Calculated properties

Na2UF8 (I4/mmm) by HSE06 => calculated E_g^dir 4.67 eV
Fe2Hf5O13 (P2/m) by PBE => calculated E_g^dir 1.80 eV
SrHo5IO12 (P1) by PBE (remark: 4f levels left out) => calculated E_g^dir 1.89 eV
Bi2GaTe2Br5 (P-1) by HSE06 => calculated E_g^dir 1.96 eV